Simulation summary

Au4 Hf1 (space group I4/m, no. 87), +1% strain applied along the [001] axis by DFT-r2SCAN → density of states N(E) averaged over approximately E$_F$ ± 0.2 eV 0.269 states/eV per atom
Al1 Hf1 Na1 O4 (space group I-4, no. 82) by r2SCAN+rVV10 (remark: doubtful: it includes the strain energy of another functional's geometry) → E$_f$ -3.14 eV per atom
Al1 Ga1 Nb1 Ti1 (space group Pmmm, no. 47), -1% (100) biaxial strain by r2SCAN+SOC → density of states N(E) averaged over approximately E$_F$ ± 0.2 eV 0.505 states/eV per atom, average v$_F$ 5.205 10⁵ m/s, ΔE vs. the undeformed cell 1.171 meV per atom, average of the two in-plane principal stresses (tension taken as positive) -1.465 GPa
S4 Ta1 Zr1 (space group Cm, no. 8) by rVV10 (remark: without LO-TO splitting) → top zone-centre optical mode 370 1/cm
Sr2CuZnO4 (space group P4/mmm), +1% biaxial strain in the (001) plane by DFT-r2SCAN → V/N 16.1 Å3/atom
Fe4 Pd5 (space group I4/mmm, no. 139) by DFT-r2SCAN → V/N 13.9 Å3/atom
Mg5 S2 Se1 Te2 (space group Cm, no. 8) by DFT-r2SCAN → mean clamped-ion dielectric constant 4.472, mean long-wavelength refractive index 2.115
Mg6 O8 Ti1 (space group Fm-3m, no. 225) by DFT-r2SCAN → V/N 10.0 Å3/atom